Q: What does r²SCAN+rVV10 give for a shorted capacitor of wurtzite ZnO (0001) between Mo(110) electrodes (8 cation planes thick, bcc Mo strained to fit the film, single domain) (remark: not checked against measurements; an interface reacted; carriers spilled into the film in r2SCAN+rVV10, so barriers and fields reflect a pinned band edge, not the interface)?
A: The fraction of the bulk out-of-plane polarization retained at the center of the film is 100 %.